First-principles data

p(2×2)-O/Ir(111) (0.25 ML, fcc hollow), Si atom (in C4H12NSi; bonded to N and 2 C, and to O of the surface) of reacted SiMe3(NMe2) (split into C4H12NSi (on Ir and O) and CH3 (on O)), coverage = 0.98/nm2 | r2SCAN+rVV10 (remark: other products may be lower) | Si-N bond distance: 1.81 Å | length of the shortest silicon–carbon bond: 1.85 Å | largest bonded Si–C distance: 1.87 Å | r(Si_ads–O_surf): 1.67 Å | vertical distance above the highest heavy atom of the adsorbate-free surface: 2.0 Å
beta-silicon nitride (P63/m), native silicon interstitial (Si_i), q = -2, point group Cs | HSE06 at r2SCAN's lattice | smallest bond length r(Si–N) at the defect centre: 2.207 Å